| compound | symmetry | method | remark | result |
|---|---|---|---|---|
| Hf2AlB6 | P6/mmm | RPA@r2SCAN | - | heat of formation -0.63 eV per atom |
| tetragonal SnAlTi₂ | I-4m2, no. 119 | optPBE-vdW | without LO-TO splitting | highest Γ-point phonon frequency 298 cm⁻¹ |